Simulation summary

r2SCANh gives In2AlRhS6 (R3) a heat of formation of -0.85 eV atom⁻¹.
PBEsol predicts that Sm₃PbN (Pm3̄m, #221) has a Hubbard-I promotion energy of an f electron into empty conduction states of 5.4 eV.
r2SCAN predicts that Li₂PtIn (F4̄3m, #216) has a heat of formation of -0.63 eV atom⁻¹.
LDA predicts that rock-salt NaF (Fm3̄m, #225) has a magnetization M of 0.00 μB/atom.